DFT results

According to DFT-PBEsol, silver substituting for copper in stannite Cu₂CdGeSe₄ (I-42m) (1 in every 8 substituted) has a calculated HOMO-LUMO energy gap ΔE_HL of 0.000 eV.

At the DFT (LDA) level, arsenic substituting for selenium (site 1 of 2) in Cu₂HgSnSSe₃ (Cm) (1 in every 12 substituted) shows a calculated HOMO-LUMO energy gap ΔE_HL of 0.000 eV.

According to hybrid DFT (HSE06), bismuth substituting for phosphorus in TaP (I4₁md) (1 in every 18 substituted) has a calculated HOMO-LUMO energy gap ΔE_HL of 0.000 eV.

According to hybrid DFT (HSE06), nitrogen substituting for oxygen (site 11 of 14) in La₂Si₂O₇ (P1) (1 in every 28 substituted) has a calculated HOMO-LUMO energy gap ΔE_HL of 2.849 eV, a total spin magnetic moment of the cell of 1 μB and a maximum atom-resolved spin moment of 0.591 μB.

At the DD-r²SCANH level, the neutral boron self-interstitial in GaAlBAs₃ (Cm) (36 atoms per supercell) shows a calculated HOMO-LUMO energy gap ΔE_HL of 0.000 eV.

At the DFT (LDA) level, bismuth substituting for selenium in Hf₂N₂Se (Immm) (1 in every 5 substituted) shows a calculated HOMO-LUMO energy gap ΔE_HL of 0.000 eV.

According to DFT (r2SCAN), a neutral vacancy on the sulfur sublattice in V₂SiN₂S₂ (P-6m2) (28 atoms per supercell) has a calculated HOMO-LUMO energy gap ΔE_HL of 0.000 eV.

At the DFT-PBEsol level, Ti substituting for Mg in chalcopyrite MgSiP2 (I-42d) (1 in 8) shows a calculated HOMO-LUMO energy gap ΔE_HL of 0.000 eV.

At the DFT-PBEsol level, the neutral tellurium self-interstitial in Pb₃SnSeTe₃ (Pmm2) (32 atoms per supercell) shows a calculated HOMO-LUMO energy gap ΔE_HL of 0.000 eV.

At the hybrid DFT (HSE06) level, phosphorus substituting for arsenic (site 3 of 3) in In₄GaAs₃Sb₂ (R3m) (1 in every 12 substituted) shows a calculated HOMO-LUMO energy gap ΔE_HL of 0.000 eV.

According to hybrid DFT (HSE06), a neutral antimony-on-gallium antisite defect (site 2 of 6) in InGa₆As₄Sb₃ (P1) (28 atoms per supercell) has a calculated HOMO-LUMO energy gap ΔE_HL of 0.154 eV, a total spin magnetic moment of the cell of 0.000 μB and a maximum atom-resolved spin moment of 0.000 μB.

At the DD-r²SCANH level, a neutral vacancy on the scandium sublattice (site 1 of 2) in Sc₂GaAlN₄ (Pm) (32 atoms per supercell) shows a calculated HOMO-LUMO energy gap ΔE_HL of 1.812 eV, a total spin magnetic moment of the cell of 3 μB and a maximum atom-resolved spin moment of 0.697 μB.

At the hybrid DFT (HSE06) level, the neutral tin self-interstitial in SnSi₂ (P2/m) (24 atoms per supercell) shows a calculated HOMO-LUMO energy gap ΔE_HL of 0.000 eV.

At the hybrid DFT (HSE06) level, a neutral cobalt-on-lithium antisite defect in LiCoPO₄ (C2/c) (42 atoms per supercell) shows a calculated HOMO-LUMO energy gap ΔE_HL of 1.406 eV, a total spin magnetic moment of the cell of 20 μB and a maximum atom-resolved spin moment of 2.702 μB.

According to hybrid DFT (HSE06), Ag substituting for Mn (next to 4 Al and 4 Mn) in Mn2CoAl (F-43m) (12.5% Ag) (remark: doubtful: the moment doesn't fit the electron count, so bands are partly filled on this k-mesh) has a calculated HOMO-LUMO energy gap ΔE_HL of 0.000 eV, a total spin magnetic moment of the cell of 31.04 μB and a maximum atom-resolved spin moment of 3.856 μB.

According to hybrid DFT (HSE06), Sn₃Ge₂Si₃ (P3m1) has a calculated HOMO-LUMO energy gap ΔE_HL of 0.193 eV.